{"compound": "A15 V3Au", "space_group": "Pm-3n, no. 223", "system": "Ti-on-Au substitution (Ti_Au), 1 in 8", "method": "HSE06", "density of states within about 0.4 eV of the Fermi level [states/eV per atom]": 0.711}
{"compound": "NiCu2Zn3(10-10) surface", "space_group": "P-3m1, no. 164", "system": "3.5 Å film", "method": "r²SCAN", "remark": "doubtful", "density of states within about 0.2 eV of the Fermi level [states/eV per atom]": 0.384}
{"compound": "AlInGa4SeS5", "space_group": "Cm, no. 8", "method": "HSE06+D3", "volume [Å³/atom]": 23}
{"compound": "Ca3Gd4O9", "space_group": "R3, no. 146", "method": "MVS", "largest spin moment on one atom [μB]": 6.768}
{"compound": "magnesium orthosilicate", "space_group": "Fd-3m, no. 227", "system": "Br-on-O substitution (BrO), 1 in 32", "method": "PBEsol", "net spin moment of the cell [μB]": 1, "largest spin moment on one atom [μB]": 0.119}
{"compound": "NiAu5In4", "space_group": "P-1", "method": "PBEsol", "density of states within about 0.4 eV of the Fermi level [states/eV per atom]": 0.396}
{"compound": "Mg2Pd3Si", "space_group": "R-3m", "system": "Al substituting for Si, 1 in 4", "method": "PET-OMat-S (machine-learned potential)", "substitution energy [eV]": 0.0}
{"compound": "LaBi2Sn3O6Br3", "space_group": "Cm", "method": "PBEsol", "hole mass (harmonic mean over directions) [m_e]": 1.128, "energy of mixing from LaSnO2Br and BiSnO2Br in the Fmm2 structure [meV/atom]": -3.642}
{"compound": "Cu4MnSe4(001) surface", "space_group": "I-42m, no. 121", "system": "11.1 Å film", "method": "optPBE-vdW", "net magnetic moment [μB/atom]": 0.3}
{"compound": "aluminum selenide", "space_group": "P3m1, no. 156", "system": "neutral H interstitial (H_i), 45-atom cell, Se-rich", "method": "HSE06+D3(BJ)", "remark": "doubtful: it includes the strain energy of another functional's geometry", "formation energy [eV]": 1.3}
{"compound": "NdP5(001) surface", "space_group": "P2_1/m, no. 11", "system": "10.4 Å film", "method": "N12", "remark": "doubtful: it includes the strain energy of another functional's geometry", "surface energy [J/m2]": 0.8}
{"compound": "Ca3Mg2Al7", "space_group": "C2/m", "method": "MS-B86bl", "remark": "doubtful: it includes the strain energy of another functional's geometry", "formation energy [eV/atom]": -0.2}